{"formula": "quartz (silica)", "sg": "P3221, trigonal", "case": "(S_O–Sn_Si) defect complex, overall spin moment 1 μB when the defect charge is +3, 0 μB when it is +2, metastable arrangement when it is +2", "xc": "HSE06", "remark": "it has rearranged away from the named sites; one charge is never the lowest (negative U); an unsure charge correction; such values missed their lab check", "spectral width of the emission at T = 0 K (e⁻ capture, initial q = +3) [eV]": 0.59}
{"formula": "silicon", "case": "(Au_Si–Bi_Si) defect complex, charge +1, spin 3/2, about C3v symmetry, nucleus: Si with 4 Si at 2.34 to 2.36 Å, 6.4 Å from the atom with the most spin, mean of 3 alike", "xc": "PBEsol on HSE06 geometries", "remark": "the ground state is unsure; not a gapped ground state in this method; the isotropic part lacks core polarization", "²⁹Si Fermi contact term [MHz]": -1.23, "A_dip(²⁹Si) (A∥ = A_iso + 2A_dip) [MHz]": -1.09}
{"formula": "gas-phase reaction Ga(C5Me5) → Ga + C5Me5", "xc": "a collision-limit estimate on CCSD(T)//PBE0-D3(BJ)", "remark": "not checked against measurements", "upper bound on log10(k∞/s⁻¹) at 200 °C": -19.7, "upper bound on log10(k∞/s⁻¹) at 300 °C": -13.3, "upper bound on log10(k∞/s⁻¹) at 400 °C": -8.8}
{"formula": "Ni(CH2CHCH2)Cp adsorbed on Si-terminated NiSi2(111) precovered with 2.6 N(CH3)2 per nm²", "case": "1.15 nm² of surface per periodic cell", "xc": "RPBE//rev-vdW-DF2", "remark": "the same calculation in rev-vdW-DF2 missed its lab check on clean surfaces", "formation energy with respect to gas-phase allyl(cyclopentadienyl)nickel [eV]": 0.79, "adsorption energy penalty vs. the clean surface (positive = weaker binding) [eV]": 1.24}